Computed values

With r²SCAN+rVV10, we obtain for Na2Mg3F8 (C2/m) an E_f of -3.57 eV atom⁻¹. Calculations on ordered HgTe0.8Se0.2 (R3m) with r²SCAN+rVV10 yield an E_f of -0.17 eV atom⁻¹. With DFT (r2SCAN), we obtain for LiMgNiZnGa2 (P3m1) an E_f of -0.23 eV atom⁻¹. With DFT (r2SCAN), we obtain for Ca2Au3In4Si2 (Cmmm) an E_f of -0.50 eV atom⁻¹. Calculations on HfTi3N4 (Pm-3m) with DFT (r2SCAN) yield an E_f of -1.90 eV atom⁻¹. With DFT (r2SCAN), we obtain for BaRh3Ga2 (P6/mmm) an E_f of -0.67 eV atom⁻¹. With DFT (r2SCAN), we obtain for CsPtTl4 (Pmma) an E_f of -0.18 eV atom⁻¹. Calculations on Hf2Cd (I4/mmm) with DFT (r2SCAN) yield an E_f of -0.09 eV atom⁻¹. Calculations on Gd6C3Cl5 (C2/m) with DFT (r2SCAN) yield an E_f of -1.61 eV atom⁻¹. Calculations on InSiS3 (R-3) with optB86b-vdW yield an E_f of -0.63 eV atom⁻¹. With DFT (r2SCAN), we obtain for AgBTe2 (I-42d) an E_f of 0.14 eV atom⁻¹. With DFT (r2SCAN), we obtain for Ag5In2Cl12 (P-1) an E_f of -0.91 eV atom⁻¹. With DFT (r2SCAN), we obtain for scheelite-type DyVO4 an E_f of -3.29 eV atom⁻¹. With hybrid DFT (HSE06), we obtain for MgCdSi2As4 (I-4) an E_f of -0.29 eV atom⁻¹. Calculations on Cd3BeS4 (I-42m) with DFT (r2SCAN) yield an E_f of -0.89 eV atom⁻¹. Calculations on half-Heusler YPdSb (F-43m) with DFT (r2SCAN) yield an E_f of -1.24 eV atom⁻¹.